DFT results

When arsenic selenide (As2Se3) (P2_1/m) is calculated with HSE06 hybrid DFT, the theoretical band gap E_g is 1.01 eV. Experiment gives As2Se3 (amorphous) an optical gap of 1.76 eV (298 K, Tauc gap).
We ran HSE06 hybrid DFT on Cs2KIrF6 (Fm-3m) and found that its theoretical minimum direct band gap is 4.70 eV, its theoretical fundamental gap including spin–orbit effects is 4.38 eV and its theoretical direct band gap with SOC is 4.38 eV.
When K4AuHI2 (P2/m) is calculated with r²SCAN+rVV10, the 5p orbital population per I atom (occupied states) is 5.7 and the centroid of the occupied I 5p PDOS (E_VBM = 0) is -1.43 eV.
When CuNiTe (C2/m) is calculated with HSE06 hybrid DFT, the theoretical band gap E_g is 0.00 eV.
We ran r2SCAN meta-GGA on the Mössbauer hyperfine parameters of 193Ir in MgV2Ir3 (P4/mmm) and found that its ⟨δ⟩ relative to Ir metal is 1.09 mm/s.
When HfZr3As2P2 (P3m1) is calculated with r2SCAN meta-GGA, the arsenic 4p band centre (filled states only, Fermi level at zero) is -3.36 eV, the 3p orbital population per P atom (occupied states) is 3.7 and the phosphorus 3p band centre (filled states only, Fermi level at zero) is -4.30 eV.
We ran r²SCAN+rVV10 on Ba2RuRhSi2 (P-4m2) and found that its magnitude of the Ru quadrupole coupling constant is 59.3 MHz, its highest pure quadrupole resonance frequency of ruthenium is 17.8 MHz, its electric field gradient (EFG) V_zz at rhodium nuclei is 6.24 ×10²¹ V/m², its Rh quadrupolar asymmetry parameter η_Q is 0.00, its electric field gradient (EFG) V_zz at silicon nuclei is -1.24 ×10²¹ V/m² and its Si quadrupolar asymmetry parameter η_Q is 0.48.
When double perovskite Sr2GdNbO6 is calculated with r2SCAN meta-GGA, the V/N is 14.3 A^3/atom.